First-principles data

According to r2SCAN+rVV10, La4SnSeS2 in P2/m has an interband contribution to ε2 at 3 eV of 6.1 and an interband contribution to ε2 at 5 eV of 6.1.
According to r2SCAN meta-GGA, Al2TeO6 in P321, No. 150 has an in-plane (ab) hole effective mass of 9.5 m_e and a mh* (∥ c) of 2.9 m_e.
At the r2SCAN meta-GGA level, Al8Mg in I4/mmm, No. 139 shows an ε1 at 633 nm of -54 and an absorptive part ε2 of the complex permittivity for 633 nm light of 33.
At the r2SCAN meta-GGA level, ordered CuSe0.5S0.5 in I-42d, No. 122 shows an ε1 at 633 nm of -5.7 and an absorptive part ε2 of the complex permittivity for 633 nm light of 1.2.
According to r2SCAN meta-GGA, InRh5Sc2 in Pbam, No. 55 has an ε1 at 633 nm of 8.4 and an absorptive part ε2 of the complex permittivity for 633 nm light of 19.
According to r2SCAN meta-GGA, Zr4RhGa in I422 has a C11 of 189 GPa, a C12 of 105 GPa, a C13 of 93.3 GPa, a C33 of 173 GPa, a C44 of 47.6 GPa and a C66 of 19.7 GPa.
At the r2SCAN meta-GGA level, EuSrLiPoO6 in Pc, No. 7 shows a V/N of 13.2 Å³ per atom.
According to r2SCAN meta-GGA, Zn2Ag3 in C2/m, No. 12 has a main component Vzz of the EFG tensor at Zn of -0.85 ×10²¹ V/m², an EFG asymmetry parameter η at the Zn site of 0.92, a magnitude of the Zn quadrupole coupling constant of 2.52 MHz and a highest nuclear quadrupole resonance frequency of zinc of 0.674 MHz.
At the r2SCAN meta-GGA level, Ac2AsH2Cl in P-3m1, No. 164 shows a shortest Ac–H distance of 2.52 angstrom, a shortest H–Cl distance of 3.07 angstrom and a shortest Ac–As distance of 3.15 angstrom.
At the r2SCAN+U shifted to the HSE06 gap level, MoCrO3 in R-3, No. 148 shows an ordinary index no at 589 nm (E ⊥ c) of 2.70 and a refractive index for 589 nm light polarised parallel to the c-axis of 2.73.
According to r2SCAN+U, MnMgP4O12 in C2/c, No. 15 has a ⟨V_Bader⟩(Mg) of 4.8 Å^3, a ⟨V_Bader⟩(Mn) of 9.7 Å^3, a ⟨V_Bader⟩(P) of 2.8 Å^3 and a ⟨V_Bader⟩(O) of 16.1 Å^3.
According to r2SCAN meta-GGA, GaAu4Ca5 in P4/mmm, No. 123 has an E_f of -0.75 eV per atom.